Calculated properties

[DFT-HSE06] ilmenite MgSnO3, ε_[0001] = +1.5%, uniaxial: calculated E_gap = 4.4 eV [expt.: MgSnO3 (phase not stated): optical gap 3.38 eV (film, direct allowed, spray-deposited from 1:1 Mg:Sn solution, annealed at 500 C, Tauc plot)]
[r²SCAN+D3(BJ)] KBiO2 in R-3m: calculated E_gap = 1.2 eV
[PBE+U] Na4Mn3FeO8 in P2/m: E_form = -2.0 eV per atom
[DFT-HSE06] ordered GeSe0.4Te0.6 in R-3m, at p = 1 GPa: calculated lowest direct bandgap = 0.474 eV
[DFT-PBE] AuIn in Cmmm: electronic density of states near the Fermi level (within about 0.2 eV) = 0.366 states/eV per atom, relative energy vs. the P4/mmm polymorph = -10.01 meV per atom
[DFT (LDA)] SiPH6F, sheet: mh* (harmonic average over directions) = 3.543 m₀
[DFT-r2SCAN] NbSe2, isolated sheet: electronic density of states near the Fermi level (within about 0.2 eV) = 0.894 states/eV per atom
[DFT-PBEsol] Zr4CAs4 in I4/mmm, (001)-plane biaxial strain: -2.4% (remark: doubtful): ΔE vs. the undeformed cell = 10.08 meV per atom
[MACE-MPA-0 (machine-learned potential)] ScBa2BiO6 in Fm-3m, P4/mmm order with 100% unlike pairs: E_form = -2.6 eV per atom
[DFT (LDA)] ordered In0.75Ga0.25As in R3m, under biaxial strain of +1.6% in the (0001) plane, other dimensions fixed: ΔE vs. the undeformed cell = 5.922 meV per atom, average in-plane stress (σxx + σyy)/2 (tensile > 0) = 2.229 GPa
[DFT-r2SCAN] tetra-auricupride (AuCu), (001)-plane biaxial strain: +0.5%: electronic density of states near the Fermi level (within about 0.2 eV) = 0.284 states/eV per atom, average in-plane stress (σxx + σyy)/2 (tensile > 0) = 0.665 GPa
[HSEsol] NbV3S8 in C2/m: highest spin magnetic moment among all atomic sites = 1.502 μ_B